* C12H16O5 in P-1: r²SCAN + spin-orbit coupling r2SCAN gap with the coupling 4.47 eV
* Ca2AcNbN4 in Pmn21: DFT-r2SCAN energy of formation -1.4 eV per atom
* Ba2CaCu3O6 in P4/mmm: r²SCAN+U states at the Fermi level per eV per atom of its element (Ba 5d) 0.056, states at the Fermi level per eV per atom of its element (Ca 3d) 0.007, states at the Fermi level per eV per atom of its element (Cu 3d) 0.45, states at the Fermi level per eV per atom of its element (O 2p) 0.51
* RbCuAuCl6 in P1: r²SCAN+rVV10 mean electron mass 13.00 electron masses
* cubic Ba2ScGeO6 in Fm-3m: DFT-HSE06 calculated gap of one spin 6.42 eV
* monoclinic Cu3(TeO3)2I2 in C2/m: DFT-HSE06 calculated band gap 2.6 eV
* tetragonal NiAu3 in I4/mmm: DFT-r2SCAN electrons per atom (filled shells, Ni 3d) 8.9, band centre from the Fermi level (filled shells, Ni 3d) -1.00 eV, electrons per atom (filled shells, Au 5d) 9.7, band centre from the Fermi level (filled shells, Au 5d) -4.50 eV
* tetragonal TaNb2In in P4/mmm: DFT-r2SCAN states at Fermi level with spin-orbit coupling 0.53 per eV per atom
* Y3PtIn3Si2 in P-62m: DFT-r2SCAN elastic constant (C11) 131 GPa, elastic constant (C12) 71.5 GPa, elastic constant (C13) 60.3 GPa, elastic constant (C33) 160 GPa, elastic constant (C44) 70.5 GPa
* La2Pd5Ge in I4mm: DFT-r2SCAN electrons per atom (filled shells, Ge 4s) 1.4, band centre from the Fermi level (filled shells, Ge 4s) -8.84 eV, electrons per atom (filled shells, Ge 4p) 3.0, band centre from the Fermi level (filled shells, Ge 4p) -2.69 eV
* tetragonal Ca2PdCu3Ga4 in P-4m2: DFT-r2SCAN mean Bader charge (Ca) 1.41 e, mean Bader charge (Pd) -0.83 e, mean Bader charge (Cu) -0.52 e, mean Bader charge (Ga) -0.11 e
* hexagonal praseodymium hydroxide: DFT-r2SCAN quadrupole coupling size (H) 0.316 MHz, highest NQR line (H) 0.238 MHz
* Hg7SnP4Br6 in P213: r²SCAN+rVV10 energy above hull 0.0 meV/atom, cohesive energy 2.18 eV/atom, density 7.17 g/cm³, formation energy with spin-orbit coupling -0.427 eV/atom
* LaNi2Al in P63/mmc: DFT-r2SCAN mean Bader basin volume (La) 23.1 Å³, mean Bader basin volume (Ni) 19.9 Å³, mean Bader basin volume (Al) 10.9 Å³
* tetragonal Sr2Zn3InGa4 in P-4m2: DFT-r2SCAN interband ε2 (3 eV) 18, interband ε2 (5 eV) 4.8
* La2Pd6P in R-3m: DFT-r2SCAN states at the Fermi level per eV per atom of its element (La 5d) 0.67, states at the Fermi level per eV per atom of its element (La 4f) 0.071, states at the Fermi level per eV per atom of its element (Pd 4d) 0.29, states at the Fermi level per eV per atom of its element (P 3p) 0.55